At the rev-vdW-DF2 level, the band of the bend of OH bonded to two Al (the 2nd highest in wavenumber of 3 such; 2 modes per cell) at the reacting site before the step O-H* + Si(nPr)Cl3 → O-Si(nPr)Cl2* + HCl on hydroxylated α-Al2O3(0001), with 15.3 bridging OH per nm² (1.4 nm² cell) (remark: such values missed their lab check in r2SCAN+rVV10; less sure, as it couples to atoms that were held) shows a harmonic freq. (intensity-weighted avg.) of 791 1/cm.

At the r2SCAN+rVV10 level, a loss peak (mostly the antisymmetric Si-H stretch of SiH2 bonded to two Ge) in the infrared difference spectrum (after less before, reacting groups only, field normal to the surface, 20 cm-1 line width) of the step SiH2* → SiH* + H* (bridging neighbouring atoms of two dimers in one row (Ge and Ge)) on otherwise clean Si(001)-2×1, with its top layer of Ge (2.4 nm² cell) (remark: the product may have lower forms) shows a harmonic frequency of 2179 1/cm.

At the r2SCAN+rVV10 level, the band of the bend of OH bonded to Si (mixed with the Si-O stretch of OH bonded to Si; the lower in wavenumber of 2 such; one mode per cell) at the reacting site before the step O-H* + O-Hf(C5H5)(NMe2)2* → (O)2Hf(C5H5)(NMe2)* + HNMe2 (earlier: HfCp(NMe2)3 binds at O-H and loses NMe2 as HNMe2) on amorphous SiO2 with 4.1 OH per nm² (1.5 nm² cell) (remark: such values missed their lab check in r2SCAN+rVV10; one small patch, and a learned potential made the glass) shows a harmonic frequency of 1059 1/cm and a ν̃_harm with H replaced by ²H of 792 1/cm.

At the r2SCAN+rVV10 level, the band of the in-plane vibration of H bonded to three Ru (the lower in wavenumber of 2 such; one mode per cell) at the reacting site before the step SiH3* → SiH2* + H* (earlier: SiH4 dissociates at its bond to H) on Ru(0001) with no preadsorbed species (cell area 1.0 nm²) (remark: such values missed their lab check in r2SCAN+rVV10; other bonds also changed, which the equation doesn't show) shows a harmonic frequency of 689 1/cm and a ν̃_harm with H replaced by ²H of 488 1/cm.

According to HSE06 at r2SCAN's lattice, the H-N pair (H_i–N_O) in ferroelectric orthorhombic hafnium oxide (charge +2, at a 3-fold site of O, C1 symmetry, local vibrational mode: the 3rd highest of 4, a bend or wag of H across its bond to N) has a harmonic vibrational frequency of 911 1/cm.

At the GGA-PBEsol level, the C-C pair (C_S–C_S) in molybdenite (molybdenum disulfide) (space group #194) (2H polytype, at the measured lattice, charge -2, D3h symmetry, local vibrational mode: the 2nd highest of 4, shared by the defect's C and C, 2-fold degenerate) shows a harmonic vibrational frequency of 685 1/cm.

At the r2SCAN+rVV10 level, the band of the antisymmetric deformation of CH3 bonded to Si (6 modes per cell) at the reacting site after the step SiMe3(NMe2) → SiMe3* + NMe2* on W(110), with half a layer of O in threefold hollows (2×1) (1.1 nm² cell) (remark: such values missed their lab check in r2SCAN+rVV10; the product may have lower forms) shows a harmonic freq. (intensity-weighted avg.) of 1447 1/cm and a ν̃_harm with H replaced by ²H of 1042 1/cm.

At the PBEsol at r2SCAN's lattice level, Al on La's site next to Y on La's site in hexagonal La2O3 (space group P-3m1) (charge 0, C1 but nearly Cs symmetry, local vibrational mode: the 2nd highest of 4, mostly of atoms other than the defect's Al) (remark: its lab check passed, but had no case like this) shows a harmonic vibrational frequency of 657 1/cm.

According to r2SCAN+rVV10, the band of the antisymmetric deformation of CH3 bonded to three Mo (the higher in wavenumber of 2 such; one mode per cell) at the reacting site after the step InMe3 → InMe2* + Me* on Mo(110) with no preadsorbed species (cell area 1.1 nm²) (remark: such values missed their lab check in r2SCAN+rVV10; the product may have lower forms) has a harmonic frequency of 1338 1/cm and a ν̃_harm with H replaced by ²H of 970 1/cm.

According to PBEsol at r2SCAN's lattice, N on Se's site next to a vacancy of Se in zinc-blende ZnSe (space group F-43m) (charge -1, Cs symmetry, local vibrational mode: the 2nd highest of 4) (remark: the structure may be metastable in r2SCAN) has a harmonic vibrational frequency (64-site supercell, single k-point) of 519 1/cm.

At the rev-vdW-DF2 level, the band of the Ga-Cl stretch of Cl bonded to Ga (one mode per cell) at the reacting site after the step MoO2Cl2 → MoO2Cl* + Cl* on bare GaAs(110) (1.4 nm² cell) (remark: the product may have lower forms) shows a harmonic frequency of 348 1/cm.

At the r2SCAN+rVV10 level, the band of the Al-C stretch of CH3 bonded to Al (mixed with the motion of the slab's own bonds; one mode per cell) at the reacting site after the step AlMe2* → AlMe* + Me* (earlier: AlMe3 monomer dissociates at its bond to Me) on clean a-InGaZnO4 (cell area 1.2 nm²) (remark: such values missed their lab check in r2SCAN+rVV10; one small patch, and a learned potential made the glass; the product may have lower forms) shows a harmonic frequency of 656 1/cm.

At the PBEsol at r2SCAN's lattice level, B on Si's site next to N on O's site in Si2N2O (space group Cmc21) (charge +2, C1 symmetry, local vibrational mode: the 2nd highest of 2) (remark: its lab check passed, but had no case like this; the ground state's spin is unsure) shows a harmonic vibrational frequency of 1379 1/cm.

At the GGA-PBEsol level, the band of the Si-N stretch of N bonded to two C and Si (mixed with the symmetric N-C stretch of CH3 bonded to N; one mode per cell) at the reacting site after the step SiMe3(NMe2) → SiMe3* + NMe2* on β-Si3N4(0001) with no adsorbed species (cell area 1.5 nm²) (remark: such values missed their lab check in r2SCAN+rVV10; the product may have lower forms) shows a harmonic frequency of 703 1/cm.

At the GGA-PBEsol level, the band of the symmetric C-H stretch of CH3 bonded to Si (3 modes per cell) at the reacting site after the step SiMe3(NMe2) → SiMe3* + NMe2* on clean (-111) facet of m-ZrO2 (cell area 1.3 nm²) (remark: such values missed their lab check in r2SCAN+rVV10; the product may have lower forms) shows a harmonic freq. (intensity-weighted avg.) of 2943 1/cm.

At the RPBE level, the F-In pair (F_i–In_Ge) in germanium (Ge) (at the measured lattice, charge 0, C1 but nearly Cs symmetry, local vibrational mode: the 2nd highest of 2) (remark: the cell may be too small) shows a harmonic vibrational frequency (64-site supercell, single k-point) of 305 1/cm.